Simulation summary

transition-state theory on r2SCAN+rVV10 predicts that the etch step F2(g) → F (on a further Si and a further Si) + F (on the site's own Si), with the surface's Si-Si parted (the first reaction of F2 near the Si-Ge back bond of (*Ge)2SiF2; once the site has reacted with 1 F2; Ge in place of three of the site's Si neighbours) on Si(100)-(2×1) slab fully F-capped at the dimers, one F per dimer atom (periodic surface cell, 1.18 nm² in area) (remark: this method missed its lab check on barriers; another bond may react more easily; the saddle may be that of another motion) has a log10 r (r in s⁻¹ per free site) from the gas phase at 1 Torr, 25 °C of 4.7, a log10 r (r in s⁻¹ per free site) from the gas phase at 1 Torr, 250 °C of 4.0, a log10 r (r in s⁻¹ per free site) from the gas phase at 1 Torr, 600 °C of 3.8, a log10 of the rate coefficient in s⁻¹ for crossing the activation barrier from the adsorbed state, 25 °C of 11.5 and a log10 of the rate coefficient in s⁻¹ for crossing the activation barrier from the adsorbed state, 250 °C of 11.7. transition-state theory on r2SCAN+rVV10 predicts that the etch step (*O)2SiF2 + HF(g) → (*O)SiF3 + *OH (HF breaking the Si-O back bond) on hydroxylated α-quartz SiO$_2$(0001) with 9.7 geminal silanols per nm² (periodic surface cell, 1.44 nm² in area) (remark: this method missed its lab check on barriers; a higher saddle may lie on the way) has a log10 r (r in s⁻¹ per free site) from the gas phase at 1 Torr, 250 °C of -5.2, a log10 r (r in s⁻¹ per free site) from the gas phase at 1 Torr, 600 °C of -2.2, a log10 of the rate coefficient in s⁻¹ for crossing the activation barrier from the adsorbed state, 25 °C of -11.8, a log10 of the rate coefficient in s⁻¹ for crossing the activation barrier from the adsorbed state, 250 °C of -1.6 and a log10 of the rate coefficient in s⁻¹ for crossing the activation barrier from the adsorbed state, 600 °C of 3.9. transition-state theory on ωB97M-V//r2SCAN+rVV10 predicts that the etch step (*Ge)2GeF2 + HF(g) → (*Ge)GeF3 + *GeH (HF breaking the Ge-Ge back bond; once the site has reacted with 1 HF) on 2×1-reconstructed Si$_{0.5}$Ge$_{0.5}$(100) surface, one H per dimer atom (periodic surface cell, 1.22 nm² in area) (remark: r2SCAN+rVV10 missed its lab check on barriers; one random arrangement of the alloy) has a log10 r (r in s⁻¹ per free site) from the gas phase at 1 Torr, 25 °C of -24.0, a log10 r (r in s⁻¹ per free site) from the gas phase at 1 Torr, 250 °C of -12.4, a log10 r (r in s⁻¹ per free site) from the gas phase at 1 Torr, 600 °C of -6.1, a log10 of the rate coefficient in s⁻¹ for crossing the activation barrier from the adsorbed state, 25 °C of -21.0, a log10 of the rate coefficient in s⁻¹ for crossing the activation barrier from the adsorbed state, 250 °C of -6.6 and a log10 of the rate coefficient in s⁻¹ for crossing the activation barrier from the adsorbed state, 600 °C of 1.1.